According to TASK on r2SCAN geometries, GaN (P63mc) with Zr on 6.25% of the Ga sites (2.7×10²¹ cm⁻³) (periodic array of neutral dopants, at the undoped r2SCAN lattice, no spin-orbit coupling) (remark: not checked against measurements; dopant states pin the Fermi level, so the carrier count is an estimate) has a mean energy of the lowest majority-spin Zr d level in the conduction band (above the valence band edge) of 4.55 eV, a bottom of the lowest majority-spin Zr d level in the conduction band (above the valence band edge) of 4.41 eV, a top of the lowest majority-spin Zr d level in the conduction band (above the valence band edge) of 4.65 eV, a filling of the lowest majority-spin Zr d level in the conduction band of 35 % and a share on Zr of the lowest majority-spin Zr d level in the conduction band of 68 %.